Calculated properties

PET-OMAD-S (machine-learned potential) predicts that Ag2Ge2O3 [R-3m] (at 1.5 GPa) has an atomic volume of 13.9 Å^3/atom.